Simulation summary

HISS gives NbV3Mo2Si2 in Pmm2 (+1% uniaxial strain along [010]) a calculated band-gap energy of 0.00 eV.
PBEsol+D3(BJ) gives Br2 O6 Sb4 Sr1 in #139 (biaxially strained by -1.5% in the (001) plane) (remark: doubtful: the gap is so narrow that the bands may be crossed or inverted) a calculated band-gap energy of 0.07 eV.
MS0 gives Re7 V2 in #164 (biaxially strained by -1.6% in the (0001) plane) a calculated band-gap energy of 0.00 eV.
r2SCAN+D3(BJ) gives I2 Se1 Sr2 in #166 (using the Sr2TeI2 cell parameters) a calculated band-gap energy of 3.48 eV.
HSE06 predicts that Ge1 Ni1 in #12 (+1.5% biaxial strain in (001), no Poisson relaxation) has a calculated band-gap energy of 0.00 eV.
HSE06 gives Ba2 Br1 I1 N6 in #6 a calculated band-gap energy of 4.58 eV.
HSE06 predicts that Au8 Li1 in #139 has a calculated band-gap energy of 0.00 eV.
mBEEF gives Mo1 Pd1 S4 in #14 (using the MoPdSe4 cell parameters) a calculated band-gap energy of 0.00 eV.
DD-r2SCANH predicts that NaCuSe in Cmme (-2% biaxial strain in the (001) plane) has a calculated band-gap energy of 3.51 eV.
HSE06 predicts that RbLi3S2 in C2/m has a calculated band-gap energy of 4.20 eV.
HSE06 predicts that UAsTe in P4/nmm (+3% biaxial strain in the (001) plane) has a calculated band-gap energy of 0.00 eV. Experiment gives unstrained UAsTe (UGeTe type, I4/mmm) a band gap of 0 eV (metallic, no gap).
HSE06 predicts that As5 B2 In3 in #44 has a calculated band-gap energy of 0.60 eV.